DFT results

GaAl₃As₃Bi (R3m, #160) by r²SCAN-L → formation energy from the elements -0.4 eV per atom